Computed values

## TaAlSi [No. 11], superlattice with a 4 + 4 repeat
DFT-PBEsol results
formation energy from the elements: -0.30 eV per atom

## FeRuSi₄ [No. 123], superlattice with a 1 + 1 repeat
DFT-HSE06 results
remark: doubtful: it includes the strain energy of another functional's geometry
formation energy from the elements: -0.25 eV per atom

## Cr2HfZrTa2C6 [Pmm2], 1 + 1 superlattice
SevenNet-0 (machine-learned potential) results
formation energy from the elements: -0.42 eV per atom

## SrY₂Se₄ [No. 10]
WC results
remark: doubtful: it includes the strain energy of another functional's geometry
formation energy from the elements: -1.95 eV per atom

## B2SbP [Pmc21]
MS2 results
remark: doubtful: it includes the strain energy of another functional's geometry
formation energy from the elements: -0.01 eV per atom

## AlB2-type HfB2 [P6/mmm]
TM results
formation energy from the elements: -1.13 eV per atom
experiment: formation enthalpy = -80 kcal/mol (298 K)

## tetragonal dichromium boride
DFT-HSE06 results
formation energy from the elements: 0.31 eV per atom

## ordered Ba₀.₅Sr₀.₅AuSi [No. 187], superlattice with a 3 + 3 repeat
DFT-r2SCAN results
formation energy from the elements: -0.69 eV per atom

## MnPdAl2 [P4/mmm]
MACE-MPA-0 (machine-learned potential) results
remark: doubtful: it relaxed to a cell whose proportions differ from the given one's by over 8%
formation energy from the elements: -0.58 eV per atom

## TaMoIrRh [No. 47]
DFT-r2SCAN results
formation energy from the elements: -0.44 eV per atom

## BaMg₂Co [No. 63]
optB86b-vdW results
remark: doubtful: it includes the strain energy of another functional's geometry
formation energy from the elements: 0.12 eV per atom

## LiNbFePb [No. 216]
SevenNet-0+D3(BJ) (machine-learned potential) results
formation energy from the elements: 0.08 eV per atom

## Ir₃NiAu [No. 10], superlattice with a 1 + 1 repeat
PET-OMat-S (machine-learned potential) results
formation energy from the elements: 0.18 eV per atom

## CsKNb2N4 [F-43m]
DFT-HSE06 results
remark: doubtful: two programs disagree under PBEsol
formation energy from the elements: -0.86 eV per atom

## NaLiTa2O6 [R3], 1 + 1 superlattice
SevenNet-l3i5 (machine-learned potential) results
formation energy from the elements: -2.66 eV per atom

## ordered CuSi₀.₅Ge₀.₅AsS [No. 160], superlattice with a 2 + 2 repeat
MACE-MPA-0 (machine-learned potential) results
formation energy from the elements: -0.26 eV per atom

## TiNbMoCu [No. 47], superlattice with a 2 + 2 repeat
DFT-r2SCAN results
formation energy from the elements: -0.07 eV per atom

## MnPd₄Cu₃ [No. 123]
DFT-PBEsol results
formation energy from the elements: -0.15 eV per atom

## Co₂InS₂ [No. 139]
DFT-r2SCAN results
remark: doubtful: it includes the strain energy of another functional's geometry
formation energy from the elements: -0.27 eV per atom

## W₂IrCo [No. 123]
r²SCAN+rVV10 results
remark: doubtful: it includes the strain energy of another functional's geometry
formation energy from the elements: -0.05 eV per atom

## Mn₄BC [No. 124], superlattice with a 1 + 1 repeat
DFT-PBEsol results
formation energy from the elements: -0.23 eV per atom

## TlRbLi₂TeSe [No. 25], superlattice with a 3 + 3 repeat
MACE-MPA-0 (machine-learned potential) results
formation energy from the elements: -0.95 eV per atom

## IrGaSi [No. 10], superlattice with a 1 + 1 repeat
BLYP results
remark: doubtful: it includes the strain energy of another functional's geometry
formation energy from the elements: -0.21 eV per atom

## ordered NbCoSi₀.₅Ge₀.₅ [No. 11], superlattice with a 2 + 2 repeat
optB86b-vdW results
remark: doubtful: it includes the strain energy of another functional's geometry
formation energy from the elements: -0.60 eV per atom

## Al₂SeSBrCl [No. 6], superlattice with a 2 + 2 repeat
rev-vdW-DF2 results
formation energy from the elements: -1.26 eV per atom

## Pd₆SnPb [No. 225], superlattice with a 1 + 1 repeat
DFT-PBEsol results
formation energy from the elements: -0.42 eV per atom

## CrRh₃Zn₂ [No. 123]
MACE-MPA-0 (machine-learned potential) results
formation energy from the elements: -0.28 eV per atom

## HfRh2AsP [P3m1], 3 + 3 superlattice
PET-OMat-S (machine-learned potential) results
formation energy from the elements: -0.76 eV per atom

## AuIn4Sb [R-3m]
r²SCAN+D3(BJ)-ATM results
formation energy from the elements: -0.12 eV per atom

## Ca₂MgBeSb₂H₂ [No. 156], superlattice with a 3 + 3 repeat
DFT-PBEsol results
formation energy from the elements: -0.54 eV per atom

## Hf₃Zr₃Ge₂N [No. 157], superlattice with a 1 + 1 repeat
DFT-r2SCAN results
formation energy from the elements: -0.55 eV per atom

## ZrPt2Ga [P63/mmc]
PET-OMat-S (machine-learned potential) results
formation energy from the elements: -0.99 eV per atom